crystal; symmetry; system; method; remark; result
initially bare anatase TiO2(101), after replacing 1.7 O per nm² by S; -; reaction O(surface) + H2S(g) → S(surface) + H2O(g), periodic surface cell, 1.16 nm² in area; rev-vdW-DF2//r²SCAN+rVV10; not checked against measurements; "integral reaction energy at this coverage, averaged from zero coverage 0.22 eV; average reaction energy from 0.9 per nm² to this coverage 0.21 eV"
gas-phase ion-pair formation e⁻ + SiMe2(OSiMe3)2 → CH3Si(O)(CH3)OSi(CH3)3⁻ + SiMe3⁺ + e⁻; -; parent molecule: octamethyltrisiloxane; B2GP-PLYP-D3(BJ)//ωB97X-D3(BJ); not checked against measurements; thermochemical threshold E_th(0 K) 8.82 eV
an SnS-type monolayer of SnTe; -; at +2% biaxial strain, relaxed from a polar start; LDA; not checked against measurements; "valence band edge E_v relative to the vacuum above the top surface -4.379 eV; E_C − E_vac,top -3.715 eV"
rocksalt MgO/BeO (110) superlattice; -; 1/1 stacking of cation planes, fully relaxed cell, P21 symmetry, pseudocubic setting a ≤ b; PBEsol on r²SCAN+rVV10 geometries; "not checked against measurements; the rock-salt cell is probably only metastable"; "mean Born dynamical charge of oxygen in the a direction -1.92 e; average Z*_bb(O) -1.76 e; mean Born effective charge Z*_cc of O -1.89 e"
gaseous tetrakis(trifluorophosphine)nickel (Ni(PF3)4); -; Ni atom (bonded to 4 P), isolated molecule; HSE06 ΔSCF on r²SCAN+rVV10 geometries; "its lab check passed, but lacked some of these elements; less sure for a transition metal in a compound"; ΔBE(Ni 2p3/2) vs. gas-phase Ni(CO)4 (reference Ni bonded to 4 C) 0.44 eV
gaseous PFCl2; -; name: dichlorofluorophosphine; binary-encounter-Bethe (BEB) theory on Hartree-Fock orbitals with an ωB97M-V threshold; not checked against measurements; "σ_max (total electron-impact ionization) 9.47 Å²; electron impact energy at maximum σ_ion 78 eV"
thermal ALD of MoSi2 on the Si-terminated (112) face of MoSi2 in its tetragonal structure (Mo(CO)6 pulse, then Si2Cl6 pulse, then H2 pulse); -; doses: 10 Pa for 2 s then 100 Pa for 10 s then 100 Pa for 10 s, with 5 s purges; a mean-field microkinetic model on RPBE//rev-vdW-DF2 (worse than guessing on published processes); "this model missed its lab check; the model has no sink for the precursor's carbon, so any that stays limits growth; no growth of MoSi2; that may be false, as this functional puts deposition too far uphill"; "net per-cycle Mo growth at 100 °C 0.00 atoms/nm²; net per-cycle Si growth at 100 °C 0.00 atoms/nm²; net per-cycle Mo growth at 200 °C 0.00 atoms/nm²; net per-cycle Si growth at 200 °C 0.00 atoms/nm²; net per-cycle Mo growth at 300 °C 0.00 atoms/nm²; net per-cycle Si growth at 300 °C 0.00 atoms/nm²"
wurtzite ZnO; P63mc; S on O's site next to interstitial Li, charge +1, atom: Li with 3 O at 1.93 to 1.94 Å, 6 Zn at 2.42 to 2.50 Å and 1 S at 2.57 Å, part of the defect; r²SCAN ΔSCF; such values missed their lab check, which had only other elements; "Li 1s core-level shift with respect to Li_Zn in the -1 charge state 2.56 eV; initial-state term of ΔE_B(Li 1s) (reference: Li on the Zn site, defect charge -1) 3.03 eV; final-state relaxation contribution to the Li 1s BE shift (reference: Li on the Zn sublattice at charge -1) -0.47 eV"
aqueous cleavage of the Si-O bond of Si(OH)-O at a corner of the prism Si6O9, on the edge between its two triangles, whose other corners bear H (a cluster model of SiO2) by water; -; associative route in pure H₂O, 3 explicit waters in addition to the reactants; PBE0-D3(BJ)/SMD//B3LYP-D4; this method missed its lab check; "ΔG‡ at 25 °C (maximum rise in G from the reactants or any prior minimum) 94.1 kJ mol⁻¹; decadic logarithm of the Eyring–Polanyi rate per bond in s⁻¹ at 25 °C in neat water -3.7"
the gas-phase reaction WOCl2 → WCl2 + O; -; -; ωB97M-V//PBE0-D3(BJ); "not checked against measurements; a ground state's spin is unsure"; molar reaction enthalpy at 298 K 724.1 kJ mol⁻¹
isolated Nb⁰–In⁰ atom pair; -; state: lowest found, energy reference: free atoms; scalar-relativistic CCSD(T); "not checked against measurements; less sure, as one determinant describes the pair poorly"; interaction energy ΔE_int at 1.8 Å 8.821 eV
α-cristobalite SiO2(101) with 4.9 single silanols per nm²; -; "Cl atom (in Cl2HMoO2; bonded to Mo; accepting an H bond from O; one of 2 alike) of the adsorbed product of the step O-MoOCl3* + H2O → O-MoOCl2(OH)* + HCl (earlier: MoOCl4 binds at O-H and loses Cl as HCl), coverage 0.61 per nm²"; HSE06 ΔSCF on r²SCAN+rVV10 geometries; "its lab check passed, but had no case like this; the product may have lower forms"; Cl 2p3/2 core-level binding energy (CLBE, from the surface's pre-adsorption vacuum level, aligned to one measured peak) 204.49 eV
wet chemical oxidation of the Si-Ge bond in SiGe (cluster model SiH2F-GeH3) by HO2⁻ in water; -; +3 explicit H₂O, c(etchant) = 1 mol/L, stepwise oxidation, alternative to the most favorable path found; ωB97M-V/SMD//B3LYP-D4; "this method missed its lab check; rough, as a constrained structure stands in for a saddle; ωB97M-V's barriers for Ge and SiGe are far above those from measured etch rates"; ΔG‡ at 25 °C (maximum rise in G from the reactants or any prior minimum) 46.9 kJ mol⁻¹
Si(110), with one H on each top Si atom, after adsorbing 4.8 H per nm²; -; removal of one surface atom as SiH3(g), 1.25 nm² cell; RPBE//r²SCAN+rVV10; "not checked against measurements; a rebuilt layer, which a real surface needn't reach; an upper bound"; E_rem, lowest value among the sites found, any ligands sourced from the surface 2.25 eV
titanium; P63/mmc, No. 194; F_i, in equilibrium with F2 at 1 bar, compound phases excluded; RPBE on rescaled r²SCAN geometries; "not checked against measurements; beyond the dilute limit, so only a formal value"; "log10 of the fluorine solubility (atoms per host atom) at 100 °C 36.7; log10 of the fluorine solubility (atoms per host atom) at 400 °C 18.4; log10 of the fluorine solubility (atoms per host atom) at 800 °C 10.0"
cubic diamond (carbon); -; Te_C, under the most favourable growth conditions for the dopant, Δμ_Te = 0 eV and Δμ_C = 0.12 eV relative to the elemental phases; r²SCAN with HSE06 band edges; "not converged with the cell's size; not checked against measurements"; "energy of formation for net charge +1 with the electron chemical potential at the VBM 16.59 eV; energy of formation for net charge -1 with the electron chemical potential at the VBM 24.49 eV; energy of formation for net charge -2 with the electron chemical potential at the VBM 30.27 eV"